Simulation summary

Calculations on Cu2Al2Se2TeS in P1 with PBEsol yield a formation energy of -0.6 eV/atom.

Calculations on Rh2Pd in P-3m1 with MGGAC yield a calculated band gap of 0.0 eV.